PBEsol (partly with r2SCAN force constants) + T-matrix and Boltzmann transport run on cubic In2O3, phosphorus on the oxygen site (P_O), charge state +3, off-site P (interstitial–vacancy-like), free-carrier scattering neglected, defect concentration 1×10²⁰ cm⁻³ (remark: the same calculation in r2SCAN missed its lab check on dopants that give free carriers) finished: phonon thermal conductivity at 300 K with the defect's mass mismatch but unchanged force constants = 12.8 W/m-K
HSE06 ΔSCF on r2SCAN+rVV10 geometries run on amorphous Al2O3 with 7.2 OH groups/nm², C atom (bonded to 3 H and C; one of 3 alike) of intact adsorbed (3-aminopropyl)triethoxysilane, at a coverage of 0.45/nm² (remark: not checked against measurements; one small patch, and a learned potential made the glass; the surface is metastable, as it has a lower form) finished: core-level C 1s binding-energy shift (relative to C bonded to 3 H and C in gaseous APTES) = 0.03 eV
DFT (PBEsol) run on diffusion of the N vacancy along the Σ7 (321)[-111] symmetric tilt grain boundary in rock-salt TiN (remark: not checked against measurements) finished: ΔE_m ([-111]) = 2.66 eV, ΔE_m ([1-45]) = 2.66 eV, lowest-direction migration energy relative to bulk = -1.06 eV, migration barrier in the easiest direction minus the bulk's, plus the segregation energy = -1.51 eV
rev-vdW-DF2//r2SCAN+rVV10 run on anatase TiO2(001) with a terminal hydroxyl coverage of 4.7 OH/nm², reaction O-Ti(NMe2)3* + O3 → O-Ti(NMe2)2(NMeCH2-OOOH)* (oxidant's insertion; following O-H* + Ti(NMe2)4 → O-Ti(NMe2)3* + HNMe2; the grafted Ti is bonded to one O of the surface), A = 1.28 nm² per surface cell (remark: not checked against measurements; its electronic state is in doubt; one determinant describes ozone poorly; the starting surface has a lower form) finished: ΔE‡ measured from the infinitely separated reactants = -0.61 eV, activation energy of the reverse reaction = 1.50 eV
DFT (PBEsol) run on α-cristobalite SiO2(101) surface with 4.9 single silanol groups per nm², band of the O-H stretch of hydrogen-bonded OH bonded to Si (one mode per cell) at the reacting site before the step O-Ru(C5H5)* + H2O + H2O → O-Ru(OH)* + CpH + H2O (earlier: RuCp2 binds at O-H and loses Cp as CpH), in-plane cell area of 1.6 nm² finished: mean bond distance of the stretching bonds = 0.996 Å
binary-encounter-Bethe (BEB) theory on G0W0 levels//ωB97X-D3(BJ) run on gaseous BCl(NH3), name: amminechloroboron (remark: not checked against measurements) finished: electron-impact total ionization cross section (TICS) at 8 eV = 0.235 Å², electron-impact total ionization cross section (TICS) at 10 eV = 0.881 Å², electron-impact total ionization cross section (TICS) at 12 eV = 1.47 Å², electron-impact total ionization cross section (TICS) at 15 eV = 2.78 Å², electron-impact total ionization cross section (TICS) at 20 eV = 4.70 Å², electron-impact total ionization cross section (TICS) at 30 eV = 7.39 Å²
r2SCAN meta-GGA run on bismuth-doped P6₃mc GaN with 1.39% substitution on the nitrogen sublattice (6.1×10²⁰ dopant atoms/cm³), neutral dopants arranged periodically, fixed undoped r2SCAN cell, without spin-orbit interaction (remark: the same calculation in HSE06 missed its lab check; other states lie between the host-like edges) finished: theoretical dopant-induced band-gap change ΔE_g between host-derived band edges = 0.107 eV
HSE06 hybrid DFT run on HfO2 in Pca2_1, no. 29, zirconium–lanthanum complex (Zr_Hf–La_Hf), charge 0, spin 1/2, about C1 symmetry, nucleus: O with 1 O at 2.08 Å, 2 Hf at 2.09 to 2.10 Å and 1 La at 2.32 Å, with the most spin (remark: a lower, rearranged state exists; the electron may be partly the host's own) finished: net p-electron spin within the atom's projector augmented-wave sphere = 0.459 electrons
DD-PBE0 on HSE06 geometries run on GaN, zinc–aluminum complex (Zn_Ga–Al_Ga), charge 0, spin 1/2, about C1 symmetry, nucleus: Zn with 4 N at 1.98 to 2.24 Å, part of the defect, 2.24 Å from the atom with the most spin finished: ⁶⁷Zn quadrupolar coupling constant C_Q = 48.0 MHz, ∫(ρ↑ − ρ↓) dV over the atom's Voronoi cell = 0.036 electrons
HISS run on cubic BAs in F-43m, Ti on B's site, net spin 0 μB at charge +1 and 1 μB at charge 0, in a metastable form at charge 0 (remark: it has rearranged away from the named sites; such values missed their lab check) finished: emission linewidth at 0 K for hole capture by the 0 charge state = 0.14 eV
HSE06 hybrid DFT run on hexagonal GeO2, vacancy–aluminum complex (V_O–Al_Ge), charge 0, spin 1/2, about C1 symmetry, nucleus: Ge with 3 O at 1.76 to 1.78 Å, with the most spin finished: nuclear quadrupole coupling constant C_Q of ⁷³Ge = -9.47 MHz, EFG asymmetry parameter η = 0.71, ∫(ρ↑ − ρ↓) dV over the atom's Voronoi cell = 0.619 electrons, PAW-sphere s spin population of the atom = 0.185 electrons, net p-electron spin within the atom's projector augmented-wave sphere = 0.190 electrons, d-orbital spin population in the atom's PAW sphere = 0.008 electrons
r2SCAN ΔSCF on HSE06 geometries run on HfO2/SiO2/Si0.75Ge0.25(001) (channel strained to Si), O atom (bonded to 1 Si at 1.57 Å and 1 Hf at 2.10 Å with an angle of 139°; 2.6 Å from the defect's centre; 1.8 Å into the amorphous SiO2 from the SiO2/HfO2 interface nearest the channel's lower face) at interstitial H (charge -1; 2.0 Å into the amorphous SiO2 from the Si0.75Ge0.25/SiO2 interface at the channel's lower face) in a stack (remark: atoms' shifts narrowly missed their lab check; one small model of the interface; the alloy is an ordered stand-in; atoms move off their sites) finished: O 1s core-level shift relative to the mean binding energy inside the defect-free amorphous SiO2 on the channel's upper face = -1.89 eV
RPBE//rev-vdW-DF2 run on the reaction Al(hfac)(CH3)* → Al(hfac)* + CH3* on Al/Cu-terminated η2-CuAl(001) (axes b < c < a), hfac: hexafluoroacetylacetonate finished: intrinsic activation energy of the surface step, from the adsorbed reactant = 1.10 eV
HSE06 hybrid DFT run on ordered Ga0.125Al0.875N in Cm, no. 8, gold interstitial (Au_i), ordered alloy, chemical potentials referenced to the elemental phases (remark: a lower state may be missing; not converged with the cell's size; not checked against measurements) finished: E_f(q = -1, E_F = E_VBM) = 14.26 eV
rev-vdW-DF2 run on atomic Cl adsorbate/Rh(100) system (remark: this method missed its lab check) finished: adsorption energy E_ads (negative = bound) = -3.83 eV, formation energy ΔE_f with respect to gaseous HCl and H2 = -1.56 eV
G0W0@ωB97X-D3(BJ)//ωB97X-D3(BJ) run on gaseous IrFCl, name: chlorofluoroiridium (remark: not checked against measurements) finished: binding energy of the occupied level numbered 1 from the HOMO, degenerate sets counted once = 10.0 eV, binding energy of the occupied level numbered 2 from the HOMO, degenerate sets counted once = 11.1 eV, binding energy of the occupied level numbered 3 from the HOMO, degenerate sets counted once = 11.2 eV, binding energy of the occupied level numbered 4 from the HOMO, degenerate sets counted once = 11.3 eV, binding energy of the occupied level numbered 5 from the HOMO, degenerate sets counted once = 12.5 eV, binding energy of the occupied level numbered 6 from the HOMO, degenerate sets counted once = 12.7 eV
HSE06 hybrid DFT run on monoclinic Ga2O3, gallium–magnesium complex (Ga_i–Mg_Ga), ground-state configuration in each charge state (remark: not checked against measurements) finished: defect level E(+2/0) − E_v, hydrostatic strain with ΔV/V₀ = -1.5% = 4.264 eV, defect level E(+2/0) − E_v, hydrostatic strain with ΔV/V₀ = +1.5% = 4.057 eV, (+2/0) charge transition level above the VBM at -2% biaxial strain in the (001) plane = 4.277 eV, ε(+2/0) − E_VBM under [100] uniaxial stress at -1% strain = 4.180 eV, ε(+2/0) − E_VBM under [100] uniaxial stress at +1% strain = 4.139 eV
HSE06 on r2SCAN geometries run on amorphous In-Zn-O with In:Zn = 2:1, Zn atom (bonded to 4 O at 1.91 to 2.18 Å), quenched sample no. 5, free of defects (remark: such values missed their lab check; a learned potential made the glass) finished: nuclear quadrupole coupling constant C_Q of ⁶⁷Zn = 28.5 MHz
r2SCAN meta-GGA run on Cu in Fm-3m, no. 225, Bi in solid solution (remark: this method missed its lab check on differences between solutes) finished: activation energy for vacancy-mediated diffusion at equilibrium, referenced to the most stable site = 1.45 eV
r2SCAN ΔSCF on r2SCAN+rVV10 geometries run on bare Ta(110), Si atom (in ClSi; bonded to Cl, and to 4 Ta of the surface) of reacted SiHCl3 (split into ClSi (on Ta), H (on Ta) and 2 × Cl (on Ta)), coverage 0.81 per nm² (remark: not checked against measurements; other products may be lower) finished: ΔBE(Si 2p3/2) vs. Si bonded to H and 3 Cl in SiHCl3(g) (adsorbate-free surface work function added) = -5.77 eV, initial-state part of the Si 2p3/2 shift (relative to Si bonded to H and 3 Cl in gaseous SiHCl3, after adding the adsorbate-free surface's work function) = -2.11 eV, final-state (screening) part of the Si 2p3/2 shift (relative to Si bonded to H and 3 Cl in gaseous SiHCl3, after adding the adsorbate-free surface's work function) = -3.66 eV
ωB97X-D3(BJ) run on the transition state of the gas-phase oxidative addition Rh(EtCp)(CO) + CH3OH → RhH(CH3O)(EtCp)(CO), singlet path finished: d(O–H) of the breaking bond = 1.44 Å, Mayer bond order of the breaking O–H bond = 0.30, Rh···O separation in the nascent bond = 2.07 Å, Mayer bond order of the forming Rh-O bond = 0.46, Rh···H separation in the nascent bond = 1.57 Å, Mayer bond order of the forming Rh-H bond = 0.64
r2SCAN meta-GGA run on Cl substituting for N at the (11-21) twin boundary in WC-type TaN, one solute atom per 0.66 nm² (remark: not checked against measurements; the host has moments that may be an artifact) finished: Rice-Wang embrittlement energy per solute atom, signed negative for embrittlers and positive for cohesion enhancers, solute at its lowest-energy site on either fracture surface = -5.24 eV, segregation-induced change in ideal work of fracture per unit area, solute at its most stable site on either fracture surface = -1.27 J m-2, E_seg^FS (substitutional in bulk TaN → lowest-energy site on either fracture surface, negative = bound) = -6.75 eV
r2SCAN-D4/SMD//B3LYP-D4 with no outer waters run on solution-phase equilibrium C3H6O3 + [TiO(H2O)5]²⁺ ⇌ [Ti(C3H5O3)(OH)(H2O)3]²⁺ + 2 H2O (solvent: water), ligand, in any protonation state: L-lactate (remark: not checked against measurements, and ωB97M-V/SMD's mean absolute error on binding constants is 9.3 log units) finished: decadic logarithm of K_eq at 25 °C = 2.0
transition-state theory on RPBE with PBEsol's prefactor run on single Zr atom adsorbed at an A-type, square-microfaceted step of Pd(111) (remark: the same calculation in r2SCAN+rVV10 missed its lab check on barriers; the adatom is metastable, as it's lower once it enters or rearranges the surface; the slab's magnetism may be an artefact; the prefactor is assumed, and may be tenfold off) finished: frequency per pathway of exchange descent at the step edge at 25 °C = 1.4e+09 s⁻¹, frequency per pathway of exchange descent at the step edge at 100 °C = 6.5e+09 s⁻¹, frequency per pathway of exchange descent at the step edge at 250 °C = 3.8e+10 s⁻¹, frequency per pathway of exchange descent at the step edge at 400 °C = 1e+11 s⁻¹